Computed values

| Formula | Space group | Case | Theory | Result | measured |
|---|---|---|---|---|---|
| rhombohedral BiRbK$_{2}$F$_{6}$ | No. 146 | - | DD-RSH-CAM | calculated min. direct gap 9.400 eV | - |
| rhombohedral VSr$_{3}$PO$_{8}$ | No. 160 | - | HISS | calculated min. direct gap 6.619 eV; orientationally averaged effective hole mass (harmonic average) 2.378 m_e; G$_{H}$ 42.36 GPa; modulus of elasticity (Hill average) 110.5 GPa; C$_{11}$ 139.8 GPa; C$_{12}$ 61.57 GPa | - |
| orthorhombic Zn$_{2}$GeO$_{4}$ | No. 55 | - | r2SCAN+rVV10 | calculated min. direct gap 2.289 eV | Zn2GeO4 (R-3): band gap 4.68 eV |
| trigonal Al$_{2}$NP | No. 156 | ε$_{biax}$ = +0.5% in the (0001) plane | HSE06 hybrid DFT | calculated min. direct gap 0.715 eV | - |